First-principles data

Compound; Symmetry; Theory; Result
Ta5VNi2; P-4m2, tetragonal; PET-OMat-S (machine-learned potential); "shear modulus (Hill average) 85.68 GPa; Young's modulus (Hill average) 223.7 GPa; highest zone-centre vibration of the computed cell 299.6 cm⁻¹; energy of mixing from Ta3Ni and V3Ni in the Pm-3n structure 18.72 meV/atom; Poisson's ratio (Hill average) 0.305; longitudinal speed of sound in a polycrystal 4.665 km/s"
Al3B3N3SbP2; P31m, trigonal; MACE-MPA-0 (machine-learned potential); "shear modulus (Hill average) 55.02 GPa; Young's modulus (Hill average) 139.6 GPa; highest zone-centre vibration of the computed cell 654.1 cm⁻¹; energy of mixing from AlBNP and AlBNSb in the P3m1 structure 16.97 meV/atom; Poisson's ratio (Hill average) 0.269; longitudinal speed of sound in a polycrystal 6.872 km/s"